Computed values

r2SCAN+U predicts that Mn2SnF6 in P-31m has an elastic constant C11 of 109 GPa, an elastic constant C12 of 67.7 GPa, an elastic constant C13 of 56.9 GPa, an elastic constant C33 of 61.4 GPa, an elastic constant C44 of 28.2 GPa and an elastic constant C15 of -7.8 GPa.

r2SCAN+rVV10 gives InGeAsS in P3m1 an effective mass of electrons of 0.23 mₑ.